Calculated properties

Task: estimate the binary-encounter-Bethe (BEB) theory on G0W0 levels//ωB97X-D3(BJ) result for gaseous IrCp(CO)(py) (name: carbonyl(cyclopentadienyl)(pyridine)iridium) (remark: not checked against measurements).
Answer: total ionization cross section at an incident electron energy of 8 eV 1.04 Å², total ionization cross section at an incident electron energy of 10 eV 2.86 Å², total ionization cross section at an incident electron energy of 12 eV 5.21 Å², total ionization cross section at an incident electron energy of 15 eV 9.36 Å², total ionization cross section at an incident electron energy of 20 eV 17.0 Å² and total ionization cross section at an incident electron energy of 30 eV 28.0 Å²

Task: estimate the binary-encounter-Bethe (BEB) theory on G0W0 levels//ωB97X-D3(BJ) result for gaseous Ir(MeCp)(chd) (name: (1,3-cyclohexadiene)(methylcyclopentadienyl)iridium) (remark: not checked against measurements).
Answer: total ionization cross section at an incident electron energy of 8 eV 0.231 Å², total ionization cross section at an incident electron energy of 10 eV 2.02 Å², total ionization cross section at an incident electron energy of 12 eV 4.43 Å², total ionization cross section at an incident electron energy of 15 eV 9.13 Å², total ionization cross section at an incident electron energy of 20 eV 17.7 Å² and total ionization cross section at an incident electron energy of 30 eV 29.4 Å²

Q: What does binary-encounter-Bethe (BEB) theory on G0W0 levels//ωB97X-D3(BJ) give for gaseous Ru(NH2)3 (name: triamidoruthenium) (remark: not checked against measurements)?
A: The total ionization cross section at an incident electron energy of 8 eV is 0.00207 Å², the total ionization cross section at an incident electron energy of 10 eV is 0.831 Å², the total ionization cross section at an incident electron energy of 12 eV is 2.26 Å², the total ionization cross section at an incident electron energy of 15 eV is 4.35 Å², the total ionization cross section at an incident electron energy of 20 eV is 7.79 Å² and the total ionization cross section at an incident electron energy of 30 eV is 12.2 Å².

Q: What does binary-encounter-Bethe (BEB) theory on G0W0 levels//ωB97X-D3(BJ) give for gaseous IrCp(CO)(NH3) (name: ammine(carbonyl)(cyclopentadienyl)iridium) (remark: not checked against measurements)?
A: The total ionization cross section at an incident electron energy of 8 eV is 0.851 Å², the total ionization cross section at an incident electron energy of 10 eV is 2.50 Å², the total ionization cross section at an incident electron energy of 12 eV is 4.48 Å², the total ionization cross section at an incident electron energy of 15 eV is 7.61 Å², the total ionization cross section at an incident electron energy of 20 eV is 13.2 Å² and the total ionization cross section at an incident electron energy of 30 eV is 20.9 Å².

Q: What does binary-encounter-Bethe (BEB) theory on G0W0 levels//ωB97X-D3(BJ) give for gaseous RuCpEt(CO) (name: carbonyl(cyclopentadienyl)(ethyl)ruthenium) (remark: not checked against measurements)?
A: The total ionization cross section at an incident electron energy of 8 eV is 0.126 Å², the total ionization cross section at an incident electron energy of 10 eV is 1.25 Å², the total ionization cross section at an incident electron energy of 12 eV is 2.90 Å², the total ionization cross section at an incident electron energy of 15 eV is 5.80 Å², the total ionization cross section at an incident electron energy of 20 eV is 11.7 Å² and the total ionization cross section at an incident electron energy of 30 eV is 20.2 Å².